Within rev-vdW-DF2, atomic Cl coadsorbed with a pre-existing Co adlayer (5.4 atoms nm⁻²) on Si-terminated CoSi2(111) (lateral cell area: 1.12 nm²) is found to have a nearest surface Co distance from adsorbate Cl of 2.36 Å.
A Cl atom (in ClH2Si; bonded to Si; accepting an H bond from O) of reacted SiH2Cl2 (split into ClH3OSi (with OH from the slab, with no bond to the surface) and Cl (on Al)) on hydroxylated α-Al2O3(0001), with 5.1 terminal OH and 5.1 bridging OH per nm² (coverage 0.73 per nm²) was studied in r²SCAN on r²SCAN+rVV10 geometries (remark: other products may be lower), where its ground-state partial charge on Cl from Bader analysis equals -0.77 e, its q_Bader(Cl) with the core hole (hole charge included) equals 0.03 e and its change in adsorbate Bader electron population from the ground state to the core-hole state (overestimates electron transfer) equals 0.12.